First-principles data

We ran PBEsol on trigonal Ca1 I6 K1 Sb1 [P312] and found that its incompressibility is 10 GPa.
We ran HSE06 on the point defect Hf<sub>In</sub> (site 2 of 3) in monoclinic ordered In<sub>0.375</sub>Al<sub>0.625</sub>P<sub>0.75</sub>As<sub>0.25</sub> [Pm] (substituted fraction x = 1/6) (remark: doubtful: it includes the strain energy of another functional's geometry) and found that its substitutional energy is 0.56 eV.
When a neutral Hf vacancy (next to 6 S) in a sheet of Hf2SnS5Se (27-atom cell, from the pure elements) is calculated with PBEsol, the energy of formation is 6.73 eV.
When Cd substituting for In in UNi4In [F-43m] (1 in 4) is calculated with PBEsol, the highest spin moment of any atom is 0.000 μ_B.